First-principles data

## Li1 O2 Sc1 [I4_1/amd], (001) facet
r2SCAN meta-GGA results
γ_surf: 1.0 J/m^2

## ZrNb3N4 [P-6m2], (11-20) surface
r2SCAN meta-GGA results
γ_surf: 2.7 J/m^2

## Gd8Al7SiO24 [P-1], (10-1) surface
r2SCAN meta-GGA results
γ_surf: 1.6 J/m^2

## Au3 Ca1 Li2 [P6_3/mmc], (10-12) facet
r2SCAN meta-GGA results
γ_surf: 0.8 J/m^2

## O1 Zr2 [Pbcn], (010) facet
r2SCAN meta-GGA results
γ_surf: 1.9 J/m^2

## B1 Fe1 Mn1 [Fmmm], (103) facet
r2SCAN meta-GGA results
γ_surf: 2.6 J/m^2

## Fe3 Ru1 Sc2 [P6_3/mmc], (10-10) facet
r2SCAN+rVV10 results
γ_surf: 2.1 J/m^2

## MgInGaO4 [P4122], (110) surface
r2SCAN meta-GGA results
γ_surf: 1.3 J/m^2

## CaMg3Cu [Cmmm], (041) surface
r2SCAN meta-GGA results
γ_surf: 0.8 J/m^2

## Ag1 Ga1 Se1 Te1 [I2_12_12_1], (011) facet
r2SCAN meta-GGA results
γ_surf: 0.3 J/m^2

## Pd7Ag6 [R-3m], (10-17) surface
r2SCAN meta-GGA results
γ_surf: 1.2 J/m^2

## SbTeSe3 [P21/m], (113) surface
r2SCAN+rVV10 results
γ_surf: 0.1 J/m^2

## ThOs2Ge2 [I4/mmm], (001) surface
DFT (PBEsol) results
γ_surf: 1.4 J/m^2

## B2 Gd3 N4 [Immm], (101) facet
r2SCAN meta-GGA results
γ_surf: 1.6 J/m^2

## SrY2O [R-3m], (10-11) surface
r2SCAN meta-GGA results
remark: perhaps lowered by a distortion
γ_surf: 0.5 J/m^2

## V2C [Pbcn], (111) surface
DFT-LDA results
γ_surf: 3.4 J/m^2

## N1 Ta1 Zr1 [P4/nmm], (210) facet
r2SCAN meta-GGA results
γ_surf: 2.4 J/m^2

## Fe2 Li1 N3 Sr2 [C2/c], (131) facet
r2SCAN meta-GGA results
γ_surf: 1.2 J/m^2

## Al1 Ir1 Sc1 [Pnma], (110) facet
r2SCAN meta-GGA results
γ_surf: 1.8 J/m^2

## Hf3 Rh4 [R-3], (07-72) facet
r2SCAN meta-GGA results
γ_surf: 2.1 J/m^2

## Bi1 In2 Te1 [R-3m], (10-14) facet
RPBE results
γ_surf: 0.1 J/m^2

## As1 Cl5 Cs2 [I4mm], (301) facet
r2SCAN+rVV10 results
γ_surf: 0.2 J/m^2

## Ba4PtO6 [R-3c], (12-32) surface
r2SCAN meta-GGA results
γ_surf: 0.9 J/m^2

## Cu3 La4 Pd1 [Pmm2], (110) facet
DFT (PBEsol) results
γ_surf: 1.0 J/m^2

## Ge1 Hf1 Ti2 [Cmcm], (001) facet
r2SCAN meta-GGA results
γ_surf: 2.1 J/m^2

## B2 Cu2 S3 Se1 [C2], (101) facet
r2SCAN meta-GGA results
γ_surf: 0.4 J/m^2

## Ba2 S8 Sn3 [C2/m], (31-1) facet
r2SCAN meta-GGA results
remark: perhaps lowered by a distortion
γ_surf: 0.4 J/m^2

## Bi5 Pt3 Sn1 [P2/m], (001) facet
r2SCAN meta-GGA results
γ_surf: 0.6 J/m^2

## Sc3AlSi2 [Immm], (001) surface
r2SCAN+rVV10 results
γ_surf: 1.3 J/m^2

## Nd3Se4 [I-43d], (321) surface
r2SCAN+rVV10 results
γ_surf: 0.8 J/m^2

## BaSm2Se4 [Pnma], (101) surface
r2SCAN+rVV10 results
γ_surf: 0.8 J/m^2

## CoAl5 [I4/mcm], (001) surface, no spin
DFT (PBEsol) results
γ_surf: 1.5 J/m^2